Calculated properties

evGW0@r2SCAN run on BSi₂As (space group I4̄2d, tetragonal), biaxially strained by +1.5% in the (001) plane, cell otherwise fixed finished: calculated band gap = 0.7 eV
HSE06 run on Y₃PdCd₂ (space group P4/mmm, tetragonal) finished: volume = 25 Å³/atom
TM run on hexagonal tungsten carbide, under +4.5% shear between [0001] and [112̄0] finished: density of states within about 0.2 eV of the Fermi level = 0.143 states/eV per atom, energy relative to the unstrained cell = 21.05 meV/atom, shear stress = 14.35 GPa
SG4 run on rock-salt germanium monosulfide finished: energy of formation = -0.3 eV/atom; vs measured: GeS (orthorhombic, Pnma): formation enthalpy = -69 kJ/mol
PET-MAD-S 1.6 (machine-learned potential) run on ScAgPb (space group F4̄3m, cubic) finished: volume = 24 Å³/atom
vdW-DF-cx run on LaNi2In2B (space group P4/mmm) finished: density of states within about 0.2 eV of the Fermi level = 0.654 states/eV per atom
PET-OMat-S (machine-learned potential) run on SiGe (space group Imm2), -1.6% biaxial strain in the (001) plane finished: energy relative to the unstrained cell = 5.074 meV/atom, mean in-plane stress, positive in tension = -2.213 GPa
HSE06 run on ordered Ga₀.₈Al₀.₂P₀.₄As₀.₆ (space group R3m, rhombohedral), -1.5% (0001) biaxial strain finished: volume = 21 Å³/atom
EAM (force field) run on PtAu₃ (space group C2/m, monoclinic), +1.2% (001) biaxial strain (remark: without LO-TO splitting) finished: top optical phonon = 135 cm-1
HSE06 run on Cu2CdTiS2Se2 (space group Fmm2), on the lattice of Cu2ZnTiS2Se2 (remark: without LO-TO splitting) finished: top optical phonon = 428 cm-1
AM05 run on HgZn3STe3 (space group Amm2) finished: calculated smallest direct gap = 0.149 eV
MACE-MPA-0 (machine-learned potential) run on MnNiCu₂ (space group I4̄m2, tetragonal) finished: energy of formation = 0.0 eV/atom